Computed values

At the HSE06 on r2SCAN geometries level, GaN (P63mc) with Mn on 2.78% of the Ga sites (1.2×10²¹ cm⁻³) (periodic array of neutral dopants, at the undoped r2SCAN lattice, site symmetry 3m, no spin-orbit coupling) (remark: not checked against measurements) shows a computed centroid of the third-lowest majority-spin gap impurity band relative to E_VBM of 1.42 eV, a computed bottom of the third-lowest majority-spin impurity band in the gap (above the valence band edge) of 1.34 eV, a computed top of the third-lowest majority-spin impurity band in the gap (above the valence band edge) of 1.52 eV, a degree of filling of the third-lowest majority-spin impurity band in the band gap of 25 %, a share on Mn of the third-lowest majority-spin impurity band in the gap of 45 % and a share on Mn's neighbors of the third-lowest majority-spin impurity band in the gap of 34 %.